Crystal & Symmetry & System & Method & Remark & Result \\
\hline
LiBiO$_2$ & P2$_1$/c & gap: G0W0 & the Bethe-Salpeter equation (on r2SCAN's bands) & - & BSE binding energy of the lowest singlet exciton 0.312 eV; first bright exciton energy above S$_1$ 5 meV; offset above S$_1$ of the lowest singlet exciton that is not optically dark 5 meV; total oscillator strength density of the lowest-lying bright exciton 1.35 per nm³; first bright exciton's oscillator strength in its most strongly absorbed polarisation 4.1 per nm³; singlet–triplet energy gap ΔE$_{ST}$ 106.1 meV \\
sodium trifluorostannate (NaSnF$_3$) & Pnma & - & DFT (r2SCAN) & - & shear modulus 11 GPa; elastic modulus (E) 30 GPa \\
PrWN3 & No. 33 & - & r2SCANh & - & theoretical density 9.56 g/cm³; ΔE vs. competing phases -47 meV atom⁻¹ \\
kappa-gallium(III) oxide & Pna2$_1$ & - & DFT (PBEsol) & - & minimum principal piezoelectric strain coefficient for a field along the polar axis -4.2 pC/N; maximum thickness-shear mode (TSM) coupling k² 8.0 %; largest thin-film transverse piezoelectric coefficient e31,f 0.91 C/m²; largest ratio of the squared effective piezoelectric coefficient e$_{31}$,f to the absolute permittivity 4.6 GPa \\
Zr$_4$CN$_3$ & P6$_3$/mmc & - & DFT (r2SCAN) & - & shear modulus 149 GPa; elastic modulus (E) 373 GPa \\
Ba$_2$Nb$_2$O$_5$ & P4/mmm & - & DFT (r2SCAN) & - & volume 15.2 Å³ per atom \\
GaAlO$_3$ & Pna2$_1$ & - & G0W0 from r2SCAN (with r2SCAN's spin-orbit coupling added) & - & calculated minimum direct band gap (G0W0+SOC) 6.35 eV; calculated ΔE$_g$ (direct minus fundamental, SOC-corrected G0W0) 0.00 eV \\
ZrNb$_2$C$_3$ & P-3m1 & - & DFT (r2SCAN) & - & theoretical density 7.33 g/cm³; ΔE vs. competing phases 29 meV atom⁻¹; cohesive energy (E$_{coh}$) 7.64 eV per atom; electronic DOS g(E$_F$) 0.30 per eV per atom \\
rhodium germanide (RhGe) & Pnma & - & DFT (r2SCAN) & - & bulk modulus B$_0$ 169 GPa \\
actinium phosphide (AcP) & Fm-3m & - & hybrid DFT (HSE06) & - & calculated E$_{gap}$ 0.54 eV \\
Li2CaSi4S4 & P-3m1 & - & r2SCAN+rVV10 with independent particles and HSE06's gap, at long wavelengths & - & long-wavelength birefringence in the independent-particle approximation 0.044; n(0) (IPA) 2.55 \\
Sc$_2$TiB$_4$N & R3m & - & DFT (r2SCAN) & - & heat of formation -1.22 eV per atom \\
NbSb3O7 & P-1 & - & hybrid DFT (HSE06) & - & high-frequency dielectric constant 4.72; lowest optical phonon frequency ω$_{opt}$(Γ) -89 cm^-1; highest Γ-point phonon frequency including LO–TO splitting 876 cm^-1 \\
MgAl$_5$ & P6$_3$/mmc & - & DFT (r2SCAN) & - & volume 16.9 Å³ per atom \\
NaPd$_2$Se$_3$ & P-3m1 & - & hybrid DFT (HSE06) & - & calculated smallest direct gap 1.11 eV \\
LaFe$_6$Ni$_2$TlSb$_{24}$ & R-3 & - & DFT (r2SCAN) & - & net spin moment 0.00 μB/atom \\
La2MoO6 & I41/acd & - & perturbation theory (r2SCAN) & - & electronic dielectric constant supplied to AMSET 4.2 \\
MnFeSi4 & Cmce & double counting: fixed, bands: r2scan, kelvin: 600 & r2SCAN+DMFT at 600 K with a fixed double counting & - & relative change in resistivity for a tenfold reduction in the assumed scattering rate 29 %; electronic thermal conductivity κ$_e$ in the paramagnetic state at 600 K from DMFT 2.6 W/(m K) \\
TiV$_2$O$_6$ & Amm2 & - & HSE06, on the structure from r2SCAN+U & - & high-frequency dielectric constant 6.79 \\
CaNi2O4 & P21/m & - & DFT (r2SCAN) & - & bulk modulus B$_0$ 144 GPa \\
ordered Mg$_{0.25}$Cd$_{0.75}$Te & Amm2 & - & G0W0 from r2SCAN (with r2SCAN's spin-orbit coupling added) & - & calculated minimum direct band gap (G0W0+SOC) 1.96 eV; calculated ΔE$_g$ (direct minus fundamental, SOC-corrected G0W0) 0.00 eV \\
ordered TaW$_{0.5}$Mo$_{0.5}$N & P4mm & - & DFT (r2SCAN) & - & shear modulus 188 GPa; elastic modulus (E) 475 GPa \\
Bi2Nb9O7 & I4mm & - & DFT (r2SCAN) & the magnetic order is undecided & energy advantage of parallel spin alignment over the best alternative arrangement 1 meV per magnetic atom \\
Rb$_3$Ca$_2$Mo$_2$O$_8$(AsO$_4$) & C2/c & temperature: 300 & hybrid DFT (HSE06) & - & lattice thermal conductivity along the most conductive direction at 300 K from the Boltzmann transport equation with HSE06 1.09 W/(m K); average lattice thermal conductivity without isotope scattering at 300 K from the Boltzmann transport equation using HSE06 0.87 W/(m K); 4-phonon scattering normalised by total scattering for heat-transporting modes at 300 K (phonon Boltzmann equation, HSE06 hybrid DFT) 27.9 %; thermal-conductivity-weighted median phonon mean free path at 300 K from HSE06 BTE calculations 5.0 nm; a-axis lattice thermal conductivity at 300 K (BTE, HSE06) 0.94 W/(m K); lattice thermal conductivity along the b axis at 300 K from the Boltzmann transport equation with HSE06 0.68 W/(m K) \\